Calculated properties

Within binary-encounter-Bethe (BEB) theory on G0W0 levels//ωB97X-D3(BJ), gaseous TiCl2(OMe)2 (name: dichlorodimethoxotitanium) (remark: not checked against measurements) is found to have a 12 eV total electron ionisation (EI) cross-section of 0.290 Å², a 15 eV total electron ionisation (EI) cross-section of 2.60 Å², a 20 eV total electron ionisation (EI) cross-section of 6.91 Å², a 30 eV total electron ionisation (EI) cross-section of 13.2 Å², a 50 eV total electron ionisation (EI) cross-section of 18.4 Å² and a 70 eV total electron ionisation (EI) cross-section of 19.7 Å².
gaseous Et2O (name: diethyl ether) was studied in binary-encounter-Bethe (BEB) theory on G0W0 levels//ωB97X-D3(BJ) (remark: not checked against measurements), where its 12 eV total electron ionisation (EI) cross-section equals 0.199 Å², its 15 eV total electron ionisation (EI) cross-section equals 1.26 Å², its 20 eV total electron ionisation (EI) cross-section equals 4.15 Å², its 30 eV total electron ionisation (EI) cross-section equals 8.70 Å², its 50 eV total electron ionisation (EI) cross-section equals 12.6 Å² and its 70 eV total electron ionisation (EI) cross-section equals 13.5 Å².
Within binary-encounter-Bethe (BEB) theory on G0W0 levels//ωB97X-D3(BJ), gaseous SiCl2 (name: silicon dichloride) (remark: not checked against measurements) is found to have a 12 eV total electron ionisation (EI) cross-section of 0.336 Å², a 15 eV total electron ionisation (EI) cross-section of 1.73 Å², a 20 eV total electron ionisation (EI) cross-section of 4.36 Å², a 30 eV total electron ionisation (EI) cross-section of 7.67 Å², a 50 eV total electron ionisation (EI) cross-section of 9.98 Å² and a 70 eV total electron ionisation (EI) cross-section of 10.2 Å².
gaseous BCl2(OEt) (name: dichloro(ethoxy)borane) was studied in binary-encounter-Bethe (BEB) theory on G0W0 levels//ωB97X-D3(BJ) (remark: not checked against measurements), where its 12 eV total electron ionisation (EI) cross-section equals 0.0596 Å², its 15 eV total electron ionisation (EI) cross-section equals 1.46 Å², its 20 eV total electron ionisation (EI) cross-section equals 4.89 Å², its 30 eV total electron ionisation (EI) cross-section equals 10.0 Å², its 50 eV total electron ionisation (EI) cross-section equals 14.4 Å² and its 70 eV total electron ionisation (EI) cross-section equals 15.4 Å².
gaseous YCl3(PH3) (name: trichloro(phosphine)yttrium) was studied in binary-encounter-Bethe (BEB) theory on G0W0 levels//ωB97X-D3(BJ) (remark: not checked against measurements), where its 12 eV total electron ionisation (EI) cross-section equals 0.402 Å², its 15 eV total electron ionisation (EI) cross-section equals 3.55 Å², its 20 eV total electron ionisation (EI) cross-section equals 8.49 Å², its 30 eV total electron ionisation (EI) cross-section equals 14.7 Å², its 50 eV total electron ionisation (EI) cross-section equals 19.1 Å² and its 70 eV total electron ionisation (EI) cross-section equals 19.7 Å².
gaseous CoH2 (name: cobalt dihydride) was studied in binary-encounter-Bethe (BEB) theory on G0W0 levels//ωB97X-D3(BJ) (remark: not checked against measurements), where its 12 eV total electron ionisation (EI) cross-section equals 0.359 Å², its 15 eV total electron ionisation (EI) cross-section equals 1.14 Å², its 20 eV total electron ionisation (EI) cross-section equals 2.31 Å², its 30 eV total electron ionisation (EI) cross-section equals 3.67 Å², its 50 eV total electron ionisation (EI) cross-section equals 4.61 Å² and its 70 eV total electron ionisation (EI) cross-section equals 4.77 Å².
Within binary-encounter-Bethe (BEB) theory on G0W0 levels//ωB97X-D3(BJ), gaseous GaBr3(thf) (name: tribromo(tetrahydrofuran)gallium) (remark: not checked against measurements) is found to have a 12 eV total electron ionisation (EI) cross-section of 1.47 Å², a 15 eV total electron ionisation (EI) cross-section of 5.21 Å², a 20 eV total electron ionisation (EI) cross-section of 11.5 Å², a 30 eV total electron ionisation (EI) cross-section of 19.9 Å², a 50 eV total electron ionisation (EI) cross-section of 26.3 Å² and a 70 eV total electron ionisation (EI) cross-section of 27.4 Å².
gaseous PbCl3 (name: lead trichloride) was studied in binary-encounter-Bethe (BEB) theory on G0W0 levels//ωB97X-D3(BJ) (remark: not checked against measurements; too low, as an outer core shell is left out), where its 12 eV total electron ionisation (EI) cross-section equals 0.181 Å², its 15 eV total electron ionisation (EI) cross-section equals 2.46 Å², its 20 eV total electron ionisation (EI) cross-section equals 6.18 Å², its 30 eV total electron ionisation (EI) cross-section equals 10.8 Å², its 50 eV total electron ionisation (EI) cross-section equals 14.1 Å² and its 70 eV total electron ionisation (EI) cross-section equals 14.4 Å².